{"compound": "BaSrCl4", "space_group": "P4/mmm", "system": "1 + 1 superlattice", "method": "PBE", "electron effective mass m* [m_0]": 0.49}
{"compound": "SnGeSeTe", "space_group": "Pm", "method": "r2SCAN+rVV10", "electron effective mass m* [m_0]": 0.20}
{"compound": "LiSbS3", "space_group": "R3c", "method": "PBEsol", "electron effective mass m* [m_0]": 0.54}
{"compound": "ZrSnSe2S2", "space_group": "P3m1", "system": "2 + 2 superlattice", "method": "LDA", "electron effective mass m* [m_0]": 0.45}
{"compound": "Al2SbAs", "space_group": "P-4m2", "system": "1 + 1 superlattice", "method": "RPBE", "electron effective mass m* [m_0]": 0.12}
{"compound": "K2ClI", "space_group": "R-3m", "method": "PBEsol+D3(BJ)", "electron effective mass m* [m_0]": 0.37}
{"compound": "Sc2In2AlGaN6", "space_group": "Cm", "system": "1 + 1 superlattice", "method": "PBE", "electron effective mass m* [m_0]": 0.24}
{"compound": "chalcopyrite-type ZGP", "method": "PBEsol", "electron effective mass m* [m_0]": 0.35}
{"compound": "Ti2PdPtGeSi", "space_group": "Pmm2", "system": "1 + 1 superlattice", "method": "WC", "remark": "doubtful", "electron effective mass m* [m_0]": 0.82}
{"compound": "Ga2AlInO6", "space_group": "Cm", "system": "1 + 1 superlattice", "method": "PBEsol", "electron effective mass m* [m_0]": 0.25}
{"compound": "NaLiTa2O6", "space_group": "R3", "method": "LDA", "remark": "doubtful", "electron effective mass m* [m_0]": 0.87}
{"compound": "Sn4TeSeS6", "space_group": "C2", "system": "1 + 1 superlattice", "method": "r2SCAN", "electron effective mass m* [m_0]": 0.35}
{"compound": "4H-zinc sulphide", "expt.": "ZnS (phase not stated): electron mass 0.27 m_e", "method": "LDA", "electron effective mass m* [m_0]": 0.17}
{"compound": "Zn2STe", "space_group": "P-4m2", "method": "PBEsol", "electron effective mass m* [m_0]": 0.12}
{"compound": "ScAlB2N4", "space_group": "P3m1", "system": "2 + 2 superlattice", "method": "PBEsol", "electron effective mass m* [m_0]": 1.29}
{"compound": "ferroelectric LN", "method": "PBE", "remark": "doubtful", "electron effective mass m* [m_0]": 1.42}
{"compound": "Mg2CdZnSe2S2", "space_group": "C2/m", "system": "2 + 2 superlattice", "method": "PBEsol", "electron effective mass m* [m_0]": 0.26}
{"compound": "HfZrSn2S4Se4", "space_group": "P3m1", "system": "2 + 2 superlattice", "method": "LDA", "electron effective mass m* [m_0]": 0.53}
{"compound": "orthorhombic SiS2", "space_group": "Ibam", "method": "PBE+D3(BJ)", "electron effective mass m* [m_0]": 0.91}
{"compound": "Si2N2O", "space_group": "Cmc21", "method": "LDA", "electron effective mass m* [m_0]": 0.48}
{"compound": "delafossite ScAgO2", "space_group": "R-3m", "method": "PBE", "electron effective mass m* [m_0]": 0.58}
{"compound": "HfSnGeSiO8", "space_group": "Cmm2", "system": "1 + 1 superlattice", "method": "r2SCAN", "electron effective mass m* [m_0]": 0.36}
{"compound": "SnPbSTe", "space_group": "Pm", "system": "1 + 1 superlattice", "method": "PBE", "electron effective mass m* [m_0]": 0.37}
{"compound": "Hf2SiGeO8", "space_group": "I-4", "method": "PBE", "electron effective mass m* [m_0]": 1.19}